Simulation summary

- Nb4N5 (I4/m, tetragonal), Nb-site In, substitution level 1/16: GGA-PBEsol density of states within about 0.4 eV of the Fermi energy 0.244 states/eV per atom
- delta-Pd2Al3 (P-3m1, trigonal), Pd-site Pb, 3.57% Pb doping: r²SCAN density of states within about 0.4 eV of the Fermi energy 0.206 states/eV per atom